We ran r2SCAN+U and HSE06 on FeCr₂SeS₃ (Cm) (remark: signs depend on the cell's orientation) and found that its e31 coefficient is 0.06 C m⁻², its e32 coefficient is 0.02 C m⁻², its e33 coefficient is -0.05 C m⁻² and its e35 coefficient is -0.02 C m⁻².

When BaNiC₂ (Amm2) is calculated with r2SCAN meta-GGA (remark: signs depend on the cell's orientation), the e15 coefficient is -0.03 C m⁻², the e24 coefficient is -0.05 C m⁻², the e31 coefficient is 0.40 C m⁻², the e32 coefficient is 0.70 C m⁻² and the e33 coefficient is -0.25 C m⁻².

We ran r2SCAN meta-GGA on Li8TaNb7O24 (R3) (remark: signs depend on the cell's orientation) and found that its e11 coefficient is 0.01 C m⁻², its e14 coefficient is 0.01 C m⁻², its e15 coefficient is -3.66 C m⁻², its e22 coefficient is 2.45 C m⁻², its e31 coefficient is -0.38 C m⁻² and its e33 coefficient is -1.74 C m⁻².

When Hg₃AsS₄Cl (P6₃mc) is calculated with r2SCAN meta-GGA (remark: signs depend on the cell's orientation), the e15 coefficient is 0.05 C m⁻², the e31 coefficient is 0.12 C m⁻² and the e33 coefficient is 0.26 C m⁻².

When AuAlCr₄S₈ (F4̄3m) is calculated with r2SCAN and HSE06 (remark: signs depend on the cell's orientation), the e14 coefficient is -0.09 C m⁻².

We ran r2SCAN+rVV10 and r2SCAN on C₈H₄O₄Sn (C2) (remark: signs depend on the cell's orientation) and found that its e14 coefficient is -0.05 C m⁻², its e16 coefficient is 0.14 C m⁻², its e21 coefficient is 0.21 C m⁻², its e22 coefficient is 0.12 C m⁻², its e23 coefficient is -0.04 C m⁻² and its e25 coefficient is 0.00 C m⁻².

We ran r2SCAN meta-GGA on BaMg₃GeN₄ (Cm) (remark: signs depend on the cell's orientation) and found that its e31 coefficient is -0.05 C m⁻², its e32 coefficient is -0.53 C m⁻², its e33 coefficient is -0.21 C m⁻² and its e35 coefficient is 0.29 C m⁻².

We ran r2SCAN meta-GGA on ZnS (P3m1) (remark: signs depend on the cell's orientation) and found that its e15 coefficient is -0.08 C m⁻², its e22 coefficient is -0.07 C m⁻², its e31 coefficient is -0.09 C m⁻² and its e33 coefficient is 0.16 C m⁻².

When BeGeSb₂ (I4̄2d) is calculated with r2SCAN+rVV10 and r2SCAN (remark: signs depend on the cell's orientation), the e14 coefficient is -0.05 C m⁻² and the e36 coefficient is -0.06 C m⁻².

We ran r2SCAN and PBEsol+U on AuGaCr4S8 (F-43m) (remark: signs depend on the cell's orientation) and found that its e14 coefficient is -0.12 C m⁻².

We ran r2SCAN+rVV10 and r2SCAN on Li₂SnSe₃ (Cc) (remark: signs depend on the cell's orientation) and found that its e11 coefficient is -0.06 C m⁻², its e12 coefficient is 0.05 C m⁻², its e13 coefficient is 0.04 C m⁻², its e15 coefficient is -0.11 C m⁻², its e24 coefficient is -0.12 C m⁻² and its e26 coefficient is 0.00 C m⁻².

When CdZn4Te4Se (Imm2) is calculated with r2SCAN+rVV10 and r2SCAN (remark: signs depend on the cell's orientation), the e15 coefficient is 0.00 C m⁻², the e24 coefficient is 0.01 C m⁻², the e31 coefficient is 0.00 C m⁻², the e32 coefficient is 0.00 C m⁻² and the e33 coefficient is 0.01 C m⁻².

We ran r2SCAN+rVV10 and r2SCAN on BaAg₂SnTeS₃ (P1) (remark: signs depend on the cell's orientation) and found that its e11 coefficient is -0.49 C m⁻², its e12 coefficient is -0.09 C m⁻², its e13 coefficient is -0.25 C m⁻², its e14 coefficient is 0.10 C m⁻², its e15 coefficient is 0.04 C m⁻² and its e16 coefficient is 0.07 C m⁻².

When SrB₄O₇ (Pmn2₁) is calculated with r2SCAN meta-GGA (remark: signs depend on the cell's orientation), the e15 coefficient is -0.30 C m⁻², the e24 coefficient is -0.07 C m⁻², the e31 coefficient is -0.66 C m⁻², the e32 coefficient is -0.62 C m⁻² and the e33 coefficient is -0.03 C m⁻².

We ran r2SCAN+rVV10 and r2SCAN on GaPSe₂S₂ (P1) (remark: signs depend on the cell's orientation) and found that its e11 coefficient is -0.07 C m⁻², its e12 coefficient is -0.04 C m⁻², its e13 coefficient is -0.01 C m⁻², its e14 coefficient is -0.04 C m⁻², its e15 coefficient is 0.03 C m⁻² and its e16 coefficient is -0.01 C m⁻².

When Zr₃O₃N₂ (Cmc2₁) is calculated with r2SCAN meta-GGA (remark: signs depend on the cell's orientation), the e15 coefficient is 0.28 C m⁻², the e24 coefficient is 0.08 C m⁻², the e31 coefficient is 0.49 C m⁻², the e32 coefficient is 0.21 C m⁻² and the e33 coefficient is 0.64 C m⁻².